First-principles data

* zinc blende gallium monoarsenide, Fe interstitial defect, defect charge +1, electron spin 3/2, point symmetry close to C_3v: r2SCAN on HSE06 geometries net spin on all the As atoms 0.10 electrons, net spin on all the Fe atoms 2.84 electrons, net spin on all the Ga atoms 0.06 electrons